compound & symmetry & measured & method & remark & signed birefringence (n$_ε$ − n$_ω$) \\
\hline
MgTiIrGa & F$\bar{4}$3m & - & HLE16 & - & 0.000 \\
InAlO$_3$ & R3c & - & DFT-r2SCAN & doubtful: two programs disagree under PBEsol & -0.060 \\
LiLuNiSn & F$\bar{4}$3m & - & EV93 & - & 0.000 \\
LiLuNiPb & F$\bar{4}$3m & - & EV93 & - & 0.000 \\
zinc-blende CdS & F$\bar{4}$3m & CdS (hexagonal, P63mc): size of the birefringence = 0.023 (at 589 nm) & DFT-PBEsol & - & 0.000 \\